crystal, case, theory, remark, lower bound on log10(r_uptake on Mo(110) / r_uptake on AlN) at 250 °C, lower bound on log10(r_uptake on Mo(110) / r_uptake on AlN) at 400 °C, lower bound on log10(r_uptake on Mo(110) / r_uptake on AlN) at 550 °C, "log10(uptake rate on Mo(110) / uptake rate on AlN) at 250 °C, upper limit", "log10(uptake rate on Mo(110) / uptake rate on AlN) at 400 °C, upper limit", "log10(uptake rate on Mo(110) / uptake rate on AlN) at 550 °C, upper limit"
bare Mo(110) vs. AlN(0001) with θ(NH2) = 0.75 and θ(NH3) = 0.25 per top Al atom, "initial uptake of MoO2Cl2 after the inhibitor (dimethylamino)trimethylsilane (100 Pa; a layer with a one-molecule gap in each cell wherever it stays), precursor at 10 Pa", transition-state theory on r2SCAN+rVV10 (no better than guessing on published processes), "this method missed its lab check on sticking probabilities; first steps on ideal surfaces, not a film's selectivity; the limits are for a further step that takes 1 s or no time; this approach missed its lab check on selectivity; uptake on AlN is rough; uptake on Mo(110) may be too high", 2.1, 2.9, 3.4, 5.4, 5.5, 5.5